When the band of the torsion of OH bonded to Si (mixed with the torsion of NH2 bonded to N; 3 modes per cell) at the reacting site after the step O-MoCl4* + N2H4 → O-MoCl3(NHNH2)* + HCl (earlier: MoCl5 binds at O-H and loses Cl as HCl) on α-cristobalite SiO2(101) surface with 4.9 single silanol groups per nm² (cell covering 1.6 square nanometres) is calculated with r²SCAN+rVV10 (remark: such values missed their lab check in r2SCAN+rVV10; the product may have lower forms; less sure, as it couples to atoms that were held), the harmonic wavenumber (intensity-weighted mean) is 543 cm-1 and the harmonic wavenumber with D in place of H is 404 cm-1.